DFT results

- Ca+Ta co-substituted ZrO<sub>2</sub> with the tetragonal P42/nmc structure (cation-site fractions: 3.12% Ca, 6.25% Ta), 0 GPa, Zr<sub>29</sub>Ta<sub>2</sub>CaO<sub>64</sub> quasirandom supercell, single configuration: DFT-LDA (remark: not checked against measurements) mean optical permittivity 5.57
- TiN(100) (clean surface), tris(dimethylamino)(methyl)silane adsorbed, lateral cell area: 1.16 nm²: r2SCAN+rVV10 change in the cell's dipole moment on adsorption (positive if its positive end points outward) 0.65 e Å, change in work function on adsorption -1.03 eV, zero-point correction to the adsorption energy 0.11 eV, harmonic entropy of adsorption (250 °C, 1 bar) -253 J/(mol K)
- Zr(NMe2)4 adsorbed on Ru(0001), with a quarter layer of O in hcp hollows (2×2), molecularly adsorbed at 0.99 per nm²: r2SCAN+rVV10 net Bader charge on the adsorbate 0.31 e, work function change on adsorption -1.44 eV
- AlI<sub>4</sub>* → AlI<sub>3</sub>* + I* on the Al-terminated θ-CuAl<sub>2</sub>(001) surface: rev-vdW-DF2 (remark: this method missed its lab check; an adsorbate has partly split) activation barrier from the adsorbed reactant 0.12 eV
- reaction Ti(N(CH3)2)3(Cp)* → Ti(CH3NCH2)(N(CH3)2)2(Cp)* + H* on Al-terminated Al3Ti(110): harmonic transition-state theory on optB88-vdW//rev-vdW-DF2 (remark: the same calculation in rev-vdW-DF2 missed its lab check on barriers) log10 of the forward rate constant in s⁻¹ (200 °C) 0.3, log10 of the forward rate constant in s⁻¹ (300 °C) 2.4, log10 of the forward rate constant in s⁻¹ (400 °C) 3.8, log10 of the backward rate constant in s⁻¹ (300 °C, per site at unit coverages) 6.1, log10 of the reaction probability per collision from the gas (300 °C) -7.8
- cleavage of free MoO<sub>2</sub>ClBr⁺ into MoO<sub>2</sub>Cl and Br with the charge retained on the Br fragment: ωB97M-V//ωB97X-D3(BJ) (remark: not checked against measurements) dissociation energy at 0 K 3.99 eV
- gas-phase ion-pair formation e⁻ + GeCl3(StBu) → GeCl3⁻ + StBu⁺ (rearranged) + e⁻: PBE0-D3(BJ)//ωB97X-D3(BJ) (remark: not checked against measurements) thermochemical threshold energy at 0 K 5.59 eV
- a-InGaZnO (In:Ga:Zn = 3:1:1), O atom (neighbours Zn at 2.10 Å (which has 4 O), In at 2.11 Å (6 O), In at 2.11 Å (5 O); 2.42 Å from the defect) at interstitial H (charge 0; as H on metal; nearest metals Zn at 1.7 Å, Zn at 2.0 Å, In at 2.9 Å, In at 3.0 Å and In at 3.2 Å): HSE06 on r2SCAN geometries (remark: a learned potential made the glass; the structure isn't a minimum in HSE06; this form is never the stable one in HSE06) isotropic ¹⁷O hyperfine coupling -30.4 MHz, principal ¹⁷O hyperfine value (smallest in size) -5.3 MHz, principal ¹⁷O hyperfine value (middle in size) -5.5 MHz, principal ¹⁷O hyperfine value (largest in size) -80.4 MHz